Calculated properties

* RuCl4(g) + 7/6 Al(CH3)3(g) → RuAl(s) + 1/6 AlCl3(g) + 7/2 CH3Cl(g): optB88-vdW//rev-vdW-DF2 (remark: this method missed its lab check, putting depositions too far uphill) electronic energy of reaction -2.72 eV, Gibbs reaction energy at 200 °C, all gases at 1 bar each -3.16 eV, Gibbs reaction energy at 300 °C, all gases at 1 bar each -3.26 eV, Gibbs reaction energy at 400 °C, all gases at 1 bar each -3.36 eV
* reaction Ru(hfac)2(CO)2(g) + 6 N2O(g) → Ru(s) + 5 CF2O(g) + 7 CO(g) + 6 N2(g) + 2 HF(g), hfac: hexafluoroacetylacetonate: optB88-vdW//rev-vdW-DF2 (remark: this method missed its lab check, putting depositions too far uphill) electronic energy of reaction -6.84 eV, Gibbs reaction energy at 200 °C, all gases at 1 bar each -18.06 eV, Gibbs reaction energy at 300 °C, all gases at 1 bar each -20.17 eV, Gibbs reaction energy at 400 °C, all gases at 1 bar each -22.29 eV
* reaction TaCp(CO)4(g) + 2 SiH3N(CH3)2(g) → TaSi2(s) + 2 CH3NCH2(g) + 5/2 C2H4(g) + 4 CO(g) + 3/2 H2(g): r2SCAN+rVV10//rev-vdW-DF2 (remark: this method missed its lab check, putting depositions too far uphill) electronic energy of reaction 5.47 eV, Gibbs reaction energy at 200 °C, all gases at 1 bar each 0.38 eV, Gibbs reaction energy at 300 °C, all gases at 1 bar each -0.61 eV, Gibbs reaction energy at 400 °C, all gases at 1 bar each -1.59 eV
* the reaction 5 Ti(C6H6)2(g) + 9 SiH2I2(g) → Ti5Si3(s) + 10 C6H6(g) + 6 SiHI3(g) + 6 H2(g): optB88-vdW//rev-vdW-DF2 (remark: this method missed its lab check, putting depositions too far uphill) electronic energy of reaction -6.18 eV, Gibbs reaction energy at 200 °C, all gases at 1 bar each -10.59 eV, Gibbs reaction energy at 300 °C, all gases at 1 bar each -11.49 eV, Gibbs reaction energy at 400 °C, all gases at 1 bar each -12.39 eV